Lu₂SbTe (P4/mmm, #123) was studied in OFR2, where its formation energy equals -1.21 eV atom⁻¹.

Within DFT (LDA), In₄HfO₈ (C2/m, #12) is found to have a formation energy of -2.34 eV atom⁻¹.

Sn3Si3Ge2 (Cm) was studied in DFT-r2SCAN, where its formation energy equals 0.14 eV atom⁻¹.

Cd₂SnPbSb₄ (I-4, #82) was studied in DFT-PBEsol, where its formation energy equals 0.06 eV atom⁻¹.

CdZnSSe (Pm) was studied in DFT-r2SCAN, where its formation energy equals -0.83 eV atom⁻¹.

Within DFT-PBEsol, Sr2CaLaIr (P4/mmm) is found to have a formation energy of -0.16 eV atom⁻¹.

Within MS-B86bl, Pd₃Sn (Pmmn, #59) is found to have a formation energy of -0.53 eV atom⁻¹.

Hf₂Zn₂Sn (Cmmm, #65) was studied in DFT-r2SCAN, where its formation energy equals -0.29 eV atom⁻¹.

CsIn₂ClBr₂ (I4/mmm, #139) was studied in DFT-r2SCAN, where its formation energy equals -1.27 eV atom⁻¹.

Ag₃TeF (R3, #146) was studied in DFT-r2SCAN, where its formation energy equals -0.52 eV atom⁻¹.

Ca₂VO₃ (Immm, #71) was studied in r2SCAN+D3(BJ), where its formation energy equals -2.91 eV atom⁻¹.

IrCuIn2 (Pmmm) was studied in SOGGA, where its formation energy equals 0.00 eV atom⁻¹.

SrTa₂Pt₂ (I4/mmm, #139) was studied in DFT-r2SCAN, where its formation energy equals -0.41 eV atom⁻¹.

Within DFT (LDA), Zr₂MoAu (Fm-3m, #225) is found to have a formation energy of -0.30 eV atom⁻¹.

K2AgF5 (P4/mmm) was studied in DFT-HSE06 (remark: doubtful: it relaxed to a cell whose proportions differ from the given one's by over 8%), where its formation energy equals -1.93 eV atom⁻¹.

Within DFT-PBEsol, CdCN2 (R-3m) is found to have a formation energy of 0.05 eV atom⁻¹.

Within rVV10, W₂NbS₃Se₃ (Cm, #8) is found to have a formation energy of -0.78 eV atom⁻¹.

Within DFT-r2SCAN, Ag₆AsPS₈ (Pm, #6) is found to have a formation energy of -0.23 eV atom⁻¹.

Sr₂CaNi₃Si₆ (C2/m, #12) was studied in TM, where its formation energy equals -0.60 eV atom⁻¹.

Hf₂ZrTa₃Mn₆ (Cmmm, #65) was studied in SevenNet-l3i5 (machine-learned potential), where its formation energy equals -0.15 eV atom⁻¹.

Within DFT-HSE06, PdGe₂ (Pnnm, #58) is found to have a formation energy of -0.28 eV atom⁻¹.

Hg₃SbI₃ (Pm, #6) was studied in DFT-HSE06, where its formation energy equals -0.37 eV atom⁻¹.

Within PET-OMAD-S (machine-learned potential), Nb₃MoSi₂Ge₂ (Pmm2, #25) (remark: doubtful: it relaxed to a cell whose proportions differ from the given one's by over 8%) is found to have a formation energy of -0.34 eV atom⁻¹.

Within AM05, Na₂LiAsSe₄ (I-4, #82) (remark: doubtful: it includes the strain energy of another functional's geometry) is found to have a formation energy of -0.68 eV atom⁻¹.